DFT results

| Formula | Symmetry | Case | Functional | Remark | Result |
|---|---|---|---|---|---|
| fluorite-type PtSn2 | Fm-3m | Mg substituting for Sn, 1 in 16 | MS2 | - | density of states N(E) averaged over approximately EF ± 0.4 eV 0.303 states/eV per atom |
| VNi2Al | Fm-3m | Hg substituting for Al, 1 in 8 | MACE-MPA-0 (machine-learned potential) | - | substitution energy E_sub 2.02 eV |
| WB4 | P6_3/mmc | (10-10) slab, 7.6 Å thick | PBEsol | - | surface formation energy 3.12 J/m² |
| Ag2Al | C2/c | (110) slab, 8.2 Å thick | r²SCAN | doubtful: a label or description may not fit the structure that was computed | density of states N(E) averaged over approximately EF ± 0.2 eV 0.240 states/eV per atom |
| La8As5S3 | R-3m | neutral V_As center (site 2 of 3), 32-atom supercell | r²SCAN | - | avg. 1NN radial relaxation around the defect (+ outward, − inward) 0.020 Å; maximum host-atom displacement 0.047 Å |
| Fe4Co3 | R-3m | (10-11) slab, 10.1 Å thick | BEEF-vdW | doubtful: it includes the strain energy of another functional's geometry | surface formation energy 2.66 J/m² |
| Pt5Se8Te2 | P3m1 | I substituting for Se (site 2 of 8), 1 in 32 | optB88-vdW | - | density of states N(E) averaged over approximately EF ± 0.4 eV 0.360 states/eV per atom |
| ThCr2Si2-type BaRu2As2 | - | (101) slab, 11.8 Å thick | r²SCAN | - | work function 4.20 eV |
| RuAl6Si2 | P31m | - | PBEsol+DMFT | - | maximum PM-phase persistent d-shell moment 0.011 μB; largest instantaneous d-shell magnetic moment 1.329 μB |
| Cs2PdHgCl6 | I4/mmm | (100) slab, 3.7 Å thick | r2SCAN+SOC | doubtful: it includes the strain energy of another functional's geometry | surface formation energy 0.20 J/m² |
| InGa2N2As | P3m1 | (11-20) slab, 5.3 Å thick | HSE06 | doubtful: it includes the strain energy of another functional's geometry | surface formation energy 0.73 J/m² |
| Cs2TaBr6 | Fm-3m | - | r²SCAN | - | unit cell dimension a 10.85 Å |
| NbNi | P4/mmm | - | HISS+SOC | - | density of states N(E) averaged over approximately EF ± 0.2 eV 0.694 states/eV per atom; Fermi-surface average of vF 5.869 10⁵ m/s |
| IrCu | C2/m | (100) slab, 10.7 Å thick | MS-B86bl | - | work function 5.12 eV |
| Ti2TaNbN4 | I4/mmm | (100) slab, 10.8 Å thick | r2SCAN+SOC | - | work function 2.90 eV |
| Cs4PbGe3Sb4 | Cm | - | BEEF-vdW | doubtful: it includes the strain energy of another functional's geometry | E_mix (ref. CsGeSb and CsPbSb, both P63mc) 13.77 meV per atom |
| Cr3CN | Cmcm | (110) slab, 10.5 Å thick | LDA | doubtful: it includes the strain energy of another functional's geometry | surface formation energy 3.17 J/m² |
| 4Hb-TaS2 | - | nanosheet, 2L | rVV10 | - | cleaving energy 0.54 J/m² |
| ZrPd7As2 | I4/mmm | (100) slab, 8.1 Å thick | HSE06 | doubtful: it includes the strain energy of another functional's geometry | surface formation energy 1.21 J/m² |
| TaSn | P213 | (001) surface, 5.4 Å film | HSE03 | - | density of states N(E) averaged over approximately EF ± 0.2 eV 0.569 states/eV per atom |
| VRuIr6 | P4/mmm | neutral V-on-Ru antisite, 32-atom cell, from the pure elements | HSE06 | doubtful: it includes the strain energy of another functional's geometry | E_f -2.25 eV |
| NbO2 | P21/c | (001) surface, 10.1 Å film | LDA | - | EA 4.61 eV |
| Mn2FeAs | F-43m | - | PBEsol | - | K0 236 GPa |
| Ta4Al2CN | P-3m1 | neutral V_N center, 32-atom supercell | r2SCAN-L | - | density of states N(E) averaged over approximately EF ± 0.4 eV 0.374 states/eV per atom |